First-principles data

- Li$_{2}$CuH$_{3}$ (space group C2/c, No. 15): DFT-r2SCAN average net Bader charge per Li atom 0.88 e, average net Bader charge per Cu atom 0.02 e, average net Bader charge per H atom -0.60 e
- YMnCoGe$_{2}$ (space group I$\bar{4}$m2, No. 119): DFT-r2SCAN (remark: metallic, and in good metals electrons carry most of the heat) Pugh ratio (K/G) 1.42, longitudinal sound velocity 5.31 km/s, transverse speed of sound 3.20 km/s, Debye sound velocity v$_{D}$ 3.54 km/s, Debye temp. 412 K, κ$_{ph}$,min 0.99 W m-1 K-1
- Ta$_{3}$Nb$_{4}$Sn (space group P4/mmm, No. 123): DFT-r2SCAN L* 78, CIELAB a* 2, CIELAB b* 7, metric chroma C*$_{ab}$ 7
- Ho2Pd2In (space group P4/mbm): DFT-r2SCAN L* 75, CIELAB a* 3, CIELAB b* 1, metric chroma C*$_{ab}$ 3